First-principles data

| compound | symmetry | case | theory | average volume per atom [Å³/atom] |
|---|---|---|---|---|
| Al4InP5 | R3m, #160 | -0.5% (0001) biaxial strain | PBEsol | 21.2 |